Computed values

Formula	Symmetry	System	Functional	Remark	Result
MgSe2Te3Zn4	I-4m2, no. 119	-2.4% [001] uniaxial strain	HSE	-	mean transverse strain ε_trans 0.879 %
delafossite CuLaO2	-	biaxially strained by +2.4% in the (0001) plane	PBEsol+U	-	calculated lowest direct band-gap energy E_dir 2.939 eV
CuLiMg2O8V2	Amm2, no. 38	-	r2SCAN+D3(BJ)-ATM	-	ΔEf -2.52 eV atom⁻¹
SrCaSn2O6	Amm2	-	HSE	-	ΔEf -2.23 eV atom⁻¹
Ir7Zn	Fm-3m, no. 225	-	HSE	-	volume 13.9 Å³ per atom
LaLuNb2O8	Cm, no. 8	-	rMS-RPBEl	-	mh* (harmonic average over directions) 2.186 m_0; excess enthalpy over a mechanical mixture of Cmc21 LaNbO4 and Cmc21 LuNbO4 9.119 meV/atom
Al5As2Sb3	Imm2, no. 44	-	HSE	-	calculated band gap Eg 1.40 eV
CaIn3Pd4	Im-3m, no. 229	-	DFT-LDA	-	bulk modulus B 126 GPa
Be2MgS4Zn	P-42m, no. 111	-	PET-OMat-S (machine-learned potential)	-	ΔEf -1.04 eV atom⁻¹
AgAuBaSe4Si	C2, no. 5	-	r²SCAN	-	mh* (harmonic average over directions) 0.377 m_0; excess enthalpy over a mechanical mixture of I222 BaAu2SiSe4 and I222 BaAg2SiSe4 1.858 meV/atom
Hg2MgS3	Immm, no. 71	-	PET-OMAD-S (machine-learned potential)	-	VRH shear modulus G 21.85 GPa; VRH Young's modulus 59.55 GPa; Voigt-Reuss-Hill Poisson ratio ν_VRH 0.363; aggregate compressional wave velocity VP 3.696 km/s; vt (polycrystal) 1.716 km/s; Debye temperature from elastic constants 213.9 K
AlAs3Ga2InSb	Amm2, no. 38	-	PET-OMat-S+D3(BJ) (machine-learned potential)	-	bulk modulus B 57 GPa
La6SSb2Se3	C2, no. 5	-	r²SCAN	-	volume 30.3 Å³ per atom
CdMgSe4Zn2	Amm2, no. 38	-	r²SCAN	without LO-TO splitting	highest Γ-point phonon frequency 298 1/cm
HgPb2S2Se	C2/c, no. 15	-	vdW-DF3-opt1	doubtful: the gap is so narrow that the bands may be crossed or inverted	calculated lowest direct band-gap energy E_dir 0.380 eV
Ba2Br6InK	R3, no. 146	-	r²SCAN	-	mh* (harmonic average over directions) 4.506 m_0